Computed values

Sc$_{4}$CSb$_{2}$N (P$\bar{3}$m1), Mössbauer hyperfine parameters of 121Sb | r2SCAN meta-GGA | isomer shift against InSb (Sb) -0.43 mm/s | quadrupole coupling (Sb) 13.59 mm/s | field gradient Vzz (Sb) -31.0 ×10²¹ V/m² | field gradient's asymmetry (Sb) 0.00
Rb$_{2}$LiAlSb$_{2}$ (Ibam), Mössbauer hyperfine parameters of 121Sb | r2SCAN+rVV10 | isomer shift against InSb (Sb) 1.08 mm/s | quadrupole coupling (Sb) 6.11 mm/s | field gradient Vzz (Sb) -13.9 ×10²¹ V/m² | field gradient's asymmetry (Sb) 0.10
Ta$_{3}$Sb (Pm$\bar{3}$n), Mössbauer hyperfine parameters of 121Sb | r2SCAN meta-GGA | isomer shift against InSb (Sb) 3.83 mm/s | quadrupole coupling (Sb) 0.00 mm/s
Ba4SbAsCl2 (P2/m, monoclinic), 121Sb Mössbauer parameters | r2SCAN+rVV10 | isomer shift against InSb (Sb) 1.16 mm/s | quadrupole coupling (Sb) -2.59 mm/s | field gradient Vzz (Sb) 5.91 ×10²¹ V/m² | field gradient's asymmetry (Sb) 0.19
half-Heusler ScPdSb, Mössbauer hyperfine parameters of 121Sb | r2SCAN meta-GGA | isomer shift against InSb (Sb) 2.05 mm/s | quadrupole coupling (Sb) 0.00 mm/s
Na2PaSb2Se6 (C2/m), 121Sb Mössbauer spectrum | r2SCAN+rVV10 | isomer shift against InSb (Sb) -8.24 mm/s | quadrupole coupling (Sb) -1.59 mm/s | field gradient Vzz (Sb) 3.63 ×10²¹ V/m² | field gradient's asymmetry (Sb) 0.67
Hf6PdSb2 (P-62m), 121Sb Mössbauer spectrum | r2SCAN meta-GGA | isomer shift against InSb (Sb) 2.38 mm/s | quadrupole coupling (Sb) 0.32 mm/s | field gradient Vzz (Sb) -0.73 ×10²¹ V/m² | field gradient's asymmetry (Sb) 0.00
Sc$_{2}$SbSe (R$\bar{3}$m), Mössbauer hyperfine parameters of 121Sb | r2SCAN meta-GGA | isomer shift against InSb (Sb) 1.51 mm/s | quadrupole coupling (Sb) 0.22 mm/s | field gradient Vzz (Sb) -0.50 ×10²¹ V/m² | field gradient's asymmetry (Sb) 0.00
Rh$_{2}$CuSb (Fm$\bar{3}$m), Mössbauer hyperfine parameters of 121Sb | r2SCAN meta-GGA | isomer shift against InSb (Sb) 3.39 mm/s | quadrupole coupling (Sb) 0.00 mm/s
AuSb$_{2}$Te (R$\bar{3}$m), Mössbauer hyperfine parameters of 121Sb | r2SCAN+rVV10 | isomer shift against InSb (Sb) -3.09 mm/s | quadrupole coupling (Sb) -3.40 mm/s | field gradient Vzz (Sb) 7.76 ×10²¹ V/m² | field gradient's asymmetry (Sb) 0.00
Ba$_{3}$Ge$_{2}$Sb$_{2}$ (Immm), Mössbauer hyperfine parameters of 121Sb | r2SCAN+rVV10 | isomer shift against InSb (Sb) -0.01 mm/s | quadrupole coupling (Sb) -9.69 mm/s | field gradient Vzz (Sb) 22.1 ×10²¹ V/m² | field gradient's asymmetry (Sb) 0.62
Np2Sb (P63/mmc), 121Sb Mössbauer spectrum | r2SCAN meta-GGA | isomer shift against InSb (Sb) 0.05 mm/s | quadrupole coupling (Sb) 8.66 mm/s | field gradient Vzz (Sb) -19.7 ×10²¹ V/m² | field gradient's asymmetry (Sb) 0.00
Mn$_{2}$V$_{3}$Sb(PO$_{4}$)$_{6}$ (P1), Mössbauer hyperfine parameters of 121Sb | r2SCAN meta-GGA | isomer shift against InSb (Sb) 9.49 mm/s | quadrupole coupling (Sb) -0.24 mm/s | field gradient Vzz (Sb) 0.55 ×10²¹ V/m² | field gradient's asymmetry (Sb) 0.80
CuSnSbS$_{4}$ (Imma), Mössbauer hyperfine parameters of 121Sb | r2SCAN meta-GGA | isomer shift against InSb (Sb) -8.80 mm/s | quadrupole coupling (Sb) 1.28 mm/s | field gradient Vzz (Sb) -2.91 ×10²¹ V/m² | field gradient's asymmetry (Sb) 0.31
Mn2Fe3Sb(PO4)6 (R3), 121Sb Mössbauer spectrum | r2SCAN meta-GGA | isomer shift against InSb (Sb) 9.48 mm/s | quadrupole coupling (Sb) 0.03 mm/s | field gradient Vzz (Sb) -0.075 ×10²¹ V/m² | field gradient's asymmetry (Sb) 0.00
Ca6SbSe4 (Cmcm), 121Sb Mössbauer spectrum | r2SCAN+rVV10 | isomer shift against InSb (Sb) 1.49 mm/s | quadrupole coupling (Sb) 6.09 mm/s | field gradient Vzz (Sb) -13.9 ×10²¹ V/m² | field gradient's asymmetry (Sb) 0.77